DFT results

Calculations on the bond scission of adsorbed NH2 that gives NH* and H* on nickel (111) with optB88-vdW//rev-vdW-DF2 (remark: not checked against measurements) yield a ΔrE for separately adsorbed species of -0.32 eV.
With optB88-vdW//rev-vdW-DF2, we obtain for the reaction SiF2CH3* → SiFCH3* + F* on Si-terminated TaSi2(10-12) (remark: not checked against measurements) a ΔrE for separately adsorbed species of 0.34 eV.
With RPBE//r2SCAN+rVV10, we obtain for the reaction MoO2Cl2 → MoO2Cl* + Cl* on pristine C54-TiSi2(001) (simulation cell cross-section 1.57 nm²) (remark: not checked against measurements; other bonds change too; the slab has a lower form) an adsorbed-product state energy with respect to the isolated reactants of -3.69 eV.
Calculations on the surface step CH2CHCH* + O* → CH2CHC* + OH* on the (0001) face of ruthenium with optB88-vdW//rev-vdW-DF2 (remark: not checked against measurements) yield a ΔrE for separately adsorbed species of 0.37 eV.